TiSiC2 (space group R3m), +1% uniaxial strain along [0001], other dimensions held
functional: DFT (r2SCAN)
average distance from each atom to its closest neighbor: 1.939 angstrom
shortest bond length from C to its first coordination sphere: 1.911 angstrom
longest C–X distance (X = first-shell neighbor): 2.101 angstrom

HfVW2 (space group Cmmm), on the lattice of NbVW2
functional: DFT (r2SCAN)
average distance from each atom to its closest neighbor: 2.615 angstrom
average Hf-site bond length (14 nearest neighbors): 2.989 angstrom

HfZrS$_{2}$Te$_{2}$ (space group Cm, No. 8), +2% biaxial strain in (100), no Poisson relaxation
functional: r2SCAN+D3(BJ)
average distance from each atom to its closest neighbor: 2.667 angstrom
shortest bond length from S to its first coordination sphere: 2.525 angstrom
longest S–X distance (X = first-shell neighbor): 2.577 angstrom

Sr2SnPbSi (space group Pm), on the lattice of Sr2SnSiGe
functional: DFT (r2SCAN)
average distance from each atom to its closest neighbor: 2.868 angstrom
average Pb-site bond length (2 nearest neighbors): 2.601 angstrom

L12 Fe$_{3}$Ga, applied [001]–[110] shear of +3%
functional: DFT (r2SCAN)
average distance from each atom to its closest neighbor: 2.547 angstrom
shortest bond length from Ga to its first coordination sphere: 2.547 angstrom
longest Ga–X distance (X = first-shell neighbor): 2.602 angstrom

Mg2TiO4 (space group P-3m1), +4.5% shear strain between [1-100] and [0001]
functional: DFT (r2SCAN)
average distance from each atom to its closest neighbor: 1.883 angstrom
shortest bond length from Mg to its first coordination sphere: 1.981 angstrom
longest Mg–X distance (X = first-shell neighbor): 2.273 angstrom

Nb$_{3}$Ru$_{4}$Mo (space group P4/mmm, No. 123), at the lattice parameters of Nb$_{3}$W$_{4}$Mo
functional: DFT (r2SCAN)
average distance from each atom to its closest neighbor: 2.729 angstrom
first-shell ⟨d⟩ at the Ru site: 2.882 angstrom

LaPt$_{3}$ (space group Pm$\bar{3}$m, No. 221), at the lattice parameters of LaSn$_{3}$
functional: DFT (r2SCAN)
average distance from each atom to its closest neighbor: 3.393 angstrom
average Pt-site bond length (12 nearest neighbors): 3.393 angstrom

MoRh6Sn (space group P4/mmm), on the lattice of MoRh6Ga
functional: DFT (r2SCAN)
average distance from each atom to its closest neighbor: 2.651 angstrom
average Sn-site bond length (12 nearest neighbors): 2.727 angstrom

In$_{2}$SeS (space group Cm, No. 8), uniaxial [010] strain of +2%, laterally clamped
functional: r2SCAN+D3(BJ)
average distance from each atom to its closest neighbor: 2.593 angstrom
shortest bond length from Se to its first coordination sphere: 2.664 angstrom
longest Se–X distance (X = first-shell neighbor): 2.690 angstrom

MoRu$_{4}$Co (space group R3, No. 146), +1.6% biaxial strain in (0001), no Poisson relaxation
functional: DFT (r2SCAN)
average distance from each atom to its closest neighbor: 2.616 angstrom
shortest bond length from Co to its first coordination sphere: 2.610 angstrom
longest Co–X distance (X = first-shell neighbor): 2.735 angstrom

ZnBiAsSe (space group R3m, No. 160), at the lattice parameters of ZnInAsSe
functional: DFT (r2SCAN)
average distance from each atom to its closest neighbor: 2.497 angstrom
average Bi-site bond length (4 nearest neighbors): 2.815 angstrom

CsRb$_{2}$MnO$_{4}$ (space group I$\bar{4}$, No. 82), at the lattice parameters of CsRb$_{2}$ReO$_{4}$
functional: hybrid DFT (HSE06)
average distance from each atom to its closest neighbor: 2.159 angstrom
average Mn-site bond length (4 nearest neighbors): 1.684 angstrom

CsRb2InBr4 (space group P2/m), +3.6% uniaxial strain along [010], other dimensions held
functional: DFT (r2SCAN)
average distance from each atom to its closest neighbor: 3.440 angstrom
shortest bond length from Rb to its first coordination sphere: 3.402 angstrom
longest Rb–X distance (X = first-shell neighbor): 3.585 angstrom

chalcopyrite copper thiogallate, uniaxial [110] strain of -3%, laterally clamped
functional: hybrid DFT (HSE06)
average distance from each atom to its closest neighbor: 2.277 angstrom
shortest bond length from Ga to its first coordination sphere: 2.272 angstrom
longest Ga–X distance (X = first-shell neighbor): 2.280 angstrom

Y$_{2}$Pt$_{2}$Ag (space group Immm, No. 71), at the lattice parameters of Y$_{2}$Pt$_{2}$Cu
functional: DFT (r2SCAN)
average distance from each atom to its closest neighbor: 2.725 angstrom
average Ag-site bond length (4 nearest neighbors): 2.640 angstrom

FrK$_{3}$Br$_{4}$ (space group Cmmm, No. 65), at the lattice parameters of FrK$_{3}$Cl$_{4}$
functional: hybrid DFT (HSE06)
average distance from each atom to its closest neighbor: 3.215 angstrom
average Br-site bond length (6 nearest neighbors): 3.296 angstrom

zincite (zinc monoxide), applied [1$\bar{1}$00]–[11$\bar{2}$0] shear of +1.5%
functional: hybrid DFT (HSE06)
average distance from each atom to its closest neighbor: 1.977 angstrom
shortest bond length from Zn to its first coordination sphere: 1.977 angstrom
longest Zn–X distance (X = first-shell neighbor): 1.987 angstrom

HfNbC$_{2}$ (space group R$\bar{3}$m, No. 166), +3% biaxial strain in (11$\bar{2}$0), no Poisson relaxation
functional: DFT (r2SCAN)
average distance from each atom to its closest neighbor: 2.300 angstrom
shortest bond length from C to its first coordination sphere: 2.289 angstrom
longest C–X distance (X = first-shell neighbor): 2.366 angstrom

ZrCuIn (space group P6$_{3}$/mmc, No. 194), at the lattice parameters of ZrAuIn
functional: DFT (r2SCAN)
average distance from each atom to its closest neighbor: 2.872 angstrom
average Cu-site bond length (11 nearest neighbors): 3.044 angstrom

B1 indium mononitride, applied [110]–[001] shear of +2.25%
functional: hybrid DFT (HSE06)
average distance from each atom to its closest neighbor: 2.319 angstrom
shortest bond length from N to its first coordination sphere: 2.319 angstrom
longest N–X distance (X = first-shell neighbor): 2.319 angstrom

PtTe$_{5}$ (space group P2/m, No. 10), applied [010]–[100] shear of +2.25%
functional: DFT (r2SCAN)
average distance from each atom to its closest neighbor: 2.773 angstrom
shortest bond length from Pt to its first coordination sphere: 2.720 angstrom
longest Pt–X distance (X = first-shell neighbor): 2.738 angstrom

CdZn$_{3}$O$_{4}$ (space group P$\bar{4}$m2, No. 115), at the lattice parameters of MgZn$_{3}$O$_{4}$
functional: DFT (r2SCAN)
average distance from each atom to its closest neighbor: 1.951 angstrom
average Cd-site bond length (4 nearest neighbors): 2.135 angstrom

antiperovskite Sr$_{3}$SnO, +2.4% biaxial strain in (001), no Poisson relaxation
functional: DFT (r2SCAN)
average distance from each atom to its closest neighbor: 2.820 angstrom
shortest bond length from Sn to its first coordination sphere: 3.683 angstrom
longest Sn–X distance (X = first-shell neighbor): 3.727 angstrom

RhAsO$_{4}$ (space group Cmmm, No. 65), at the lattice parameters of RhSbO$_{4}$
functional: DFT-PBEsol
average distance from each atom to its closest neighbor: 1.979 angstrom
average As-site bond length (6 nearest neighbors): 1.984 angstrom

Be$_{2}$Ta (space group P6/mmm, No. 191), at the lattice parameters of Be$_{2}$Zr
functional: DFT (r2SCAN)
average distance from each atom to its closest neighbor: 2.380 angstrom
average Ta-site bond length (12 nearest neighbors): 2.737 angstrom

Ag$_{2}$CdPbS$_{2}$Se$_{2}$ (space group Fmm2, No. 42), applied [100]–[010] shear of +3.6%
functional: DFT (r2SCAN)
average distance from each atom to its closest neighbor: 2.562 angstrom
shortest bond length from Pb to its first coordination sphere: 2.572 angstrom
longest Pb–X distance (X = first-shell neighbor): 2.661 angstrom

Pb$_{4}$S$_{3}$Se (space group P4/mmm, No. 123), at the lattice parameters of Ca$_{4}$S$_{3}$Se
functional: DFT (r2SCAN)
average distance from each atom to its closest neighbor: 2.860 angstrom
average Pb-site bond length (6 nearest neighbors): 2.883 angstrom

B$_{4}$P$_{3}$Sb (space group P3m1, No. 156), uniaxial [1$\bar{1}$00] strain of +1%, laterally clamped
functional: DFT (r2SCAN)
average distance from each atom to its closest neighbor: 1.999 angstrom
shortest bond length from Sb to its first coordination sphere: 2.135 angstrom
longest Sb–X distance (X = first-shell neighbor): 2.291 angstrom

Lu$_{2}$PdAg (space group P4/mmm, No. 123), at the lattice parameters of Y$_{2}$PdAg
functional: DFT-PBEsol
average distance from each atom to its closest neighbor: 3.022 angstrom
average Lu-site bond length (14 nearest neighbors): 3.254 angstrom

Mg3Zn4O7 (space group R3m), +3% biaxial strain in the (0001) plane, other dimensions held
functional: DFT (r2SCAN)
average distance from each atom to its closest neighbor: 2.000 angstrom
shortest bond length from Mg to its first coordination sphere: 2.003 angstrom
longest Mg–X distance (X = first-shell neighbor): 2.021 angstrom

Sc$_{2}$PdCuAl$_{4}$ (space group Amm2, No. 38), at the lattice parameters of Y$_{2}$PdCuAl$_{4}$
functional: DFT (r2SCAN)
average distance from each atom to its closest neighbor: 2.632 angstrom
average Sc-site bond length (17 nearest neighbors): 3.283 angstrom